First-principles data

[DFT (r2SCAN)] H segregated at the Σ5 (210)[001] symmetric tilt grain boundary in fcc Ir, area per solute atom of 0.83 nm² (remark: this method missed its lab check): impurity segregation energy at the preferred site with respect to an interstitial position in bulk Ir (negative = exothermic) = -0.90 eV